Calculated properties

Hf2Sn2S5Se3 (P3m1), neutral Hf interstitial, 48-atom cell by r2SCAN+D3(BJ) -> calculated occupied-unoccupied gap 0.000 eV
kotulskite (PdTe), Se dopant on a Te site, 1 in 16 by BEEF-vdW -> energy of substitution 0.25 eV
ZrCd (P4/nmm) by r2SCAN -> enthalpy of formation -0.14 eV atom⁻¹
TiNi4P2 (P42/mnm) by PET-OMat-S (machine-learned potential) (remark: without LO-TO splitting) -> highest Γ-point phonon frequency 422 cm-1
trigonal Sc3 Si5 (P31m), neutral interstitial Sc, 24-atom cell, Sc-rich by PBEsol -> ΔE_f 1.72 eV
rhombohedral Cs1 La1 S1 Te1 (R3m), neutral Te vacancy, 28-atom cell, from the pure elements by MACE-MPA-0 (machine-learned potential) -> ΔE_f 2.85 eV
rhombohedral N1 Pd1 Ti2 (R-3m), neutral N vacancy, 28-atom cell by HSE06 (remark: doubtful: the average over energy may be far from the value at the Fermi level itself, and can even change the other way) -> N(E) within ~0.4 eV of E_F 0.528 states/eV per atom
rhombohedral Ni2 Pd1 Pt1 (R-3m), (11-20) surface, 5.3 Å film by PBEsol -> surface formation energy 2.27 J/m2
Sc2Au4ZnGa (R-3m), (11-20) surface, 11.5 Å film by r2SCAN+SOC -> WF 4.31 eV
tetragonal Co1 Mo1 Ni2 Si5 (I-4m2), (100) surface, 5.6 Å film by vdW-DF2 -> N(E) within ~0.2 eV of E_F 0.751 states/eV per atom
orthorhombic As2 Ga3 P1 (C2221), (110) surface, 5.3 Å film by HISS+SOC (remark: doubtful: the cells may differ in a second way, such as a distortion that only some of them made, so their differences needn't come from the stated change) -> ionization potential (IP) 5.24 eV
rhombohedral Co2 Ni5 Pd1 (R3m) by vdW-DF-C09 -> N(E) within ~0.4 eV of E_F 1.375 states/eV per atom, near-E_F spin polarization -63.23 %, largest local magnetic moment (spin contribution) 1.704 μB